Computed values

monoclinic RbTaO₃, native rubidium interstitial, in the growth that favours it most; r²SCAN with HSE06 band edges (remark: further charges may be stable); energy of formation for net charge +1 with the electron chemical potential at the VBM: -2.94 eV
CsAgBr₂ in No. 63, (001)-oriented surface, terminated by CsAgBr₂ over CsAgBr₂, from the bulk band edges; r²SCAN+rVV10; E_vac − E_CBM: 2.84 eV
CoPt₂ in No. 139, (101)-oriented surface, terminated by Pt over Pt; r2SCAN; vacuum work function: 5.05 eV
wurtzite AlN in No. 186, complex of a native nitrogen interstitial and silicon substituting for aluminum; HSE06 (remark: the host may rearrange around Si_Al–N_i(-2)); (0/-2) level relative to the valence band maximum: 4.63 eV; (0/-2) level's depth below the conduction band minimum: 0.97 eV
TiBr₂ in No. 164, (10-11)-oriented surface, terminated by Br over Ti, from the bulk band edges; r²SCAN+U+rVV10; valence band maximum below the vacuum level: 5.80 eV
beta-Ga₂O₃ in No. 12, complex of an oxygen vacancy and carbon substituting for oxygen; HSE06; (+2/0) level relative to the valence band maximum: 2.79 eV; (+2/0) level's depth below the conduction band minimum: 1.39 eV; (0/-2) level relative to the valence band maximum: 3.73 eV; (0/-2) level's depth below the conduction band minimum: 0.45 eV
Ba₂Cu(PO₄)₂ in No. 12, (100)-oriented surface, terminated by half a plane of Cu over O, from the bulk band edges; HSE06; valence band maximum below the vacuum level: 7.49 eV
Zn5TeSe4 in I-4m2, interstitial Se; r²SCAN with HSE06 band edges; ZPL (e⁻ capture at q = +1): 1.76 eV; E_rel (e⁻ capture at q = +1): 0.32 eV; mean phonon energy ħω for electron capture at q = +1: 21 meV; lower-bound estimate of the Huang–Rhys parameter S for electron trapping in charge state +1: 15.2; classical barrier for electron capture by multiphonon emission at a center of charge +1: 1.66 eV; emission maximum assuming radiative electron capture by a center of charge +1: 1.45 eV